First-principles data

HgCdZn₂Te₄ (No. 115); DFT (PBEsol); minimum optical phonon frequency ω_min at the Γ point (imaginary modes negative): 26.67 1/cm; lattice thermal conductivity (κ_xx + κ_yy + κ_zz)/3 at 300 K: 2.508 W m⁻¹ K⁻¹; κ_L (⊥ c, 300 K): 2.874 W m⁻¹ K⁻¹; average lattice thermal conductivity of the isotopically pure crystal at 300 K: 2.536 W m⁻¹ K⁻¹